Calculated properties

Task: estimate the PBEsol on r2SCAN geometries result for substitutional Au on the Al site in Ti2AlC (P63/mmc, #194) (remark: not checked against measurements).
Answer: solution energy (against bulk Au and bulk Al) 0.28 eV

Task: estimate the DFT (r2SCAN) result for the Zn interstitial in W2C (tungsten semicarbide) (P-31m, #162) (remark: not checked against measurements).
Answer: solution energy (against bulk Zn) 4.24 eV

Q: What does PBEsol on rescaled r2SCAN geometries give for interstitial Br in RhAl (Pm-3m) (most stable site, Br next to 2 Al and 4 Rh, Br taken from HBr with release of H2) (remark: not checked against measurements; the small cell strains the interstitial, raising its energy)?
A: The solution energy (without zero-point energy) is 9.27 eV and the solution energy (with zero-point energy from r2SCAN) is 9.29 eV.

Task: estimate the DFT (r2SCAN) result for Mg on Al's site in ScAl (Pm-3m) (rich limits set by the pure elements or spontaneous vacancies, ignoring other compounds) (remark: not checked against measurements).
Answer: solution energy (Sc-rich, Mg from bulk Mg) -0.43 eV and solution energy (Al-rich, Mg from bulk Mg) 0.55 eV

Q: What does optB86b-vdW on r2SCAN geometries give for substitutional vanadium on the Si site in NiSi2 (nickel disilicide) (Fm-3m, #225) (remark: not checked against measurements)?
A: The solution energy (against bulk V and bulk Si) is 0.35 eV.

Q: What does DFT (r2SCAN) give for Hf on Si's site in Ti3SiC2 (P63/mmc) (remark: not checked against measurements)?
A: The solution energy (against bulk Hf and bulk Si) is 1.61 eV.

Q: What does RPBE on r2SCAN geometries give for substitutional Cu on the Ni site in Ni2Si (dinickel silicide) (Pnma, #62) (most stable of the symmetry-inequivalent sites, chemical-potential limits from the pure elements or the onset of spontaneous vacancies, other compounds neglected) (remark: not checked against measurements)?
A: The solution energy (Ni-rich, Cu from bulk Cu) is 0.79 eV and the solution energy (Si-rich, Cu from bulk Cu) is 0.02 eV.

Q: What does PBEsol on r2SCAN geometries give for substitutional Bi on the N site in Ti2N (dititanium nitride) (P42/mnm, #136) (remark: not checked against measurements)?
A: The solution energy (against bulk Bi and N2) is 11.03 eV.

Q: What does DFT (r2SCAN) give for Fe on Ta's site in Ta4N5 (I4/m) (remark: not checked against measurements)?
A: The solution energy (against bulk Fe and bulk Ta) is 2.30 eV.

Task: estimate the RPBE on r2SCAN geometries result for substitutional Mn on the Ta site in TaN (tantalum mononitride) (P-6m2, #187) (chemical-potential range limited by precipitation of the pure elements or by vacancies forming spontaneously, without other compounds as competing phases) (remark: not checked against measurements).
Answer: solution energy (Ta-rich, Mn from bulk Mn) 1.91 eV and solution energy (N-rich, Mn from bulk Mn) 0.02 eV

Q: What does optB86b-vdW on r2SCAN geometries give for substitutional Re on the Al site in IrAl (Pm-3m, #221) (remark: not checked against measurements)?
A: The solution energy (against bulk Re and bulk Al) is 4.50 eV.

Q: What does DFT (r2SCAN) give for a single interstitial Ru atom in a-W2N (relaxed from the largest voids, site-averaged) (remark: not checked against measurements; a learned potential made the glass; an estimate, as the glass settled further at some sites)?
A: The solution energy (against bulk Ru) is 0.39 eV.

Q: What does PBEsol on r2SCAN geometries give for substitutional Au on the P site in MoP (molybdenum phosphide) (P-6m2, #187) (remark: not checked against measurements)?
A: The solution energy (against bulk Au and bulk P) is 3.57 eV.

Task: estimate the PBEsol on r2SCAN geometries result for a single interstitial Y atom in a-W2C (relaxed from the largest voids, site-averaged) (remark: not checked against measurements; a learned potential made the glass).
Answer: solution energy (against bulk Y) 0.16 eV

Task: estimate the PBEsol on r2SCAN geometries result for Zn on Si's site in RhSi (Pnma) (rich limits set by the pure elements or spontaneous vacancies, ignoring other compounds) (remark: not checked against measurements).
Answer: solution energy (Rh-rich, Zn from bulk Zn) -0.23 eV and solution energy (Si-rich, Zn from bulk Zn) 1.54 eV

Task: estimate the RPBE on r2SCAN geometries result for V on Pt's site in PtAl2 (Fm-3m) (rich limits set by the pure elements or spontaneous vacancies, ignoring other compounds) (remark: not checked against measurements).
Answer: solution energy (Pt-rich, V from bulk V) 4.32 eV and solution energy (Al-rich, V from bulk V) 1.68 eV

Q: What does PBEsol on rescaled r2SCAN geometries give for N trapped at a vacancy of Si in VSi2 (P6222) (N next to 1 Si and 3 V, including the vacancy's formation, N taken from NH3 with release of H2, removed Si referred to the pure element) (remark: not checked against measurements)?
A: The solution energy (without zero-point energy) is 3.81 eV and the solution energy (with zero-point energy from r2SCAN) is 3.39 eV.

Q: What does DFT (r2SCAN) give for Rh on Ti's site in TiN (Fm-3m) (remark: not checked against measurements)?
A: The solution energy (against bulk Rh and bulk Ti) is 5.73 eV.

Task: estimate the r2SCAN+rVV10 on r2SCAN geometries result for Ag interstitial in hydrogenated amorphous silicon nitride (a-SiN:H, 20 at.% H) (+1 charge state, Fermi level at the middle of the gap, averaged over supercells using the most stable site in each) (remark: not checked against measurements; the glass is a bond-switching model; the glass settled further in some cells; the guest binds to a flaw of the glass in some cells).
Answer: solution energy (against bulk Ag) 1.53 eV and solution energy (against a free Ag atom) -1.64 eV

Q: What does PBEsol on r2SCAN geometries give for substitutional Ir on the Ta site in TaC (tantalum monocarbide) (Fm-3m, #225) (chemical-potential range limited by precipitation of the pure elements or by vacancies forming spontaneously, without other compounds as competing phases) (remark: not checked against measurements)?
A: The solution energy (Ta-rich, Ir from bulk Ir) is 3.47 eV and the solution energy (C-rich, Ir from bulk Ir) is 3.04 eV.

Task: estimate the optB86b-vdW on r2SCAN geometries result for the Sn interstitial in TiSi2 (titanium disilicide) (Cmcm, #63) (remark: not checked against measurements; it pushes an atom of Si off its site).
Answer: solution energy (against bulk Sn) 5.76 eV

Task: estimate the r2SCAN+rVV10 on r2SCAN geometries result for an Sb atom dissolved interstitially in amorphous SiBCN with 8% H content (+2 charge state, Fermi level at the middle of the gap, averaged over supercells using the most stable site in each) (remark: not checked against measurements; the glass is a bond-switching model; the guest binds to a flaw of the glass in some cells; charge or spin leaves the guest in some cells; the glass settled further in some cells).
Answer: solution energy (against bulk Sb) 2.53 eV and solution energy (against a free Sb atom) -0.26 eV

Task: estimate the optB86b-vdW on r2SCAN geometries result for Zn on Mo's site in Mo3Si (Pm-3n) (rich limits set by the pure elements or spontaneous vacancies, ignoring other compounds) (remark: not checked against measurements).
Answer: solution energy (Mo-rich, Zn from bulk Zn) 1.89 eV and solution energy (Si-rich, Zn from bulk Zn) 1.48 eV

Q: What does DFT (r2SCAN) give for Cl trapped at a vacancy of Al in Ti2AlN (P63/mmc) (Cl next to 3 Ti, including the vacancy's formation, Cl taken from HCl with release of H2, removed Al referred to the pure element) (remark: not checked against measurements)?
A: The solution energy (without zero-point energy) is 2.51 eV and the solution energy (with zero-point energy) is 2.50 eV.

Task: estimate the PBEsol on r2SCAN geometries result for substitutional Mo on the Si site in NbSi2 (niobium disilicide) (P6222, #180) (chemical-potential range limited by precipitation of the pure elements or by vacancies forming spontaneously, without other compounds as competing phases) (remark: not checked against measurements).
Answer: solution energy (Nb-rich, Mo from bulk Mo) 1.63 eV and solution energy (Si-rich, Mo from bulk Mo) 2.62 eV

Q: What does DFT (r2SCAN) give for a single interstitial Rh atom in a-Hf2Si2O5N2 (+1 charge state, Fermi level at the middle of the gap, averaged over supercells using the most stable site in each) (remark: not checked against measurements; a learned potential made the glass)?
A: The solution energy (against bulk Rh) is 2.05 eV and the solution energy (against a free Rh atom) is -3.36 eV.

Task: estimate the RPBE on r2SCAN geometries result for substitutional Os on the Si site in Ni3Si (trinickel silicide) (Pm-3m, #221) (chemical-potential range limited by precipitation of the pure elements or by vacancies forming spontaneously, without other compounds as competing phases) (remark: not checked against measurements).
Answer: solution energy (Ni-rich, Os from bulk Os) 1.28 eV and solution energy (Si-rich, Os from bulk Os) 2.99 eV

Q: What does DFT (r2SCAN) give for the Li interstitial in ZrSi2 (zirconium disilicide) (Cmcm, #63) (remark: not checked against measurements)?
A: The solution energy (against bulk Li) is 0.85 eV.

Task: estimate the RPBE on rescaled r2SCAN geometries result for N trapped at a vacancy of B in TiB2 (P6/mmm) (N next to 3 B, including the vacancy's formation, N taken from N2 gas, removed B referred to the pure element) (remark: not checked against measurements).
Answer: solution energy (without zero-point energy) 3.26 eV and solution energy (with zero-point energy from r2SCAN) 3.27 eV

Task: estimate the RPBE on r2SCAN geometries result for substitutional Sn on the N site in Ta4N3 (I4/mmm, #139) (vacancy-ordered rock-salt structure, lowest-energy inequivalent site) (remark: not checked against measurements).
Answer: solution energy (against bulk Sn and N2) 9.55 eV

Task: estimate the HSE06 on r2SCAN geometries result for a single interstitial Ir atom in a-La2Si2O7 (charge 0 e, most stable site in each amorphous cell, cell-averaged) (remark: not checked against measurements; a learned potential made the glass).
Answer: solution energy (against a free Ir atom) -3.18 eV

Q: What does r2SCAN+rVV10 on rescaled r2SCAN geometries give for the V_B–C complex in TaB2 (tantalum diboride) (P6/mmm, #191) (C coordinated by 3 B, vacancy formation energy included, C from CH4 releasing H2, removed B referenced to elemental B) (remark: not checked against measurements; the real crystal is probably full of vacancies, unlike this ideal one)?
A: The solution energy (without zero-point energy) is 4.03 eV and the solution energy (with zero-point energy from r2SCAN) is 3.46 eV.